Within HSE06, BaNb5O8 (P4/m) (+1.5% biaxial strain in the (001) plane) is found to have a theoretical band gap of 0.00 eV.